According to PBEsol + Boltzmann transport, Au2Be in I4/mmm (remark: the same calculation in r2SCAN missed its lab check) has a phonon-limited electrical resistivity along a at 673 K of 16.1 μΩ cm, a phonon-limited electrical resistivity along c at 673 K of 16.5 μΩ cm and an orientationally averaged phonon-limited resistivity at 673 K of 16.2 μΩ cm. At the PBEsol + Boltzmann transport level, C54 TiSi₂ (a shortest, b intermediate, c longest) (remark: the same calculation in r2SCAN missed its lab check) shows a phonon-limited electrical resistivity along a at 673 K of 25.1 μΩ cm, an electrical resistivity due to phonon scattering at 673 K, current along b of 28.1 μΩ cm, a phonon-limited electrical resistivity along c at 673 K of 28.7 μΩ cm and an orientationally averaged phonon-limited resistivity at 673 K of 27.2 μΩ cm.